- anti-CdI2-type dititanium oxide: r2SCAN+rVV10 B0 202 GPa
- Ag₁₆Zn₈Si₇O₂₈(AsO₄) [P1]: r²SCAN B0 109 GPa
- silver telluride (AgTe₂) [C2/m]: r2SCAN+rVV10 B0 47 GPa
- natroxalate (sodium oxalate): r2SCAN+rVV10 B0 47 GPa
- Fe-Co-Al compound Fe₂Co₂Al [I4/mmm]: r²SCAN B0 184 GPa
- barium nickel silicide (Ba₂Ni₂Si) [R-3m]: r2SCAN+rVV10 B0 31 GPa
- lithium silver titanium fluoride (LiAgTiF₆) [P321]: r²SCAN B0 43 GPa
- Ac-Ag compound AcAg [Pm-3m]: r²SCAN B0 48 GPa
- ZnGa₂SiSb₄ [I-42m]: r2SCAN+rVV10 B0 58 GPa
- LiMgPdSn-type MnFeCoGa: r²SCAN B0 136 GPa
- Zr-Sn compound Zr₅Sn₄ [P6₃/mcm]: r²SCAN B0 111 GPa
- cobalt gallium selenide (Co₄GaSe₈) [F-43m]: r²SCAN B0 71 GPa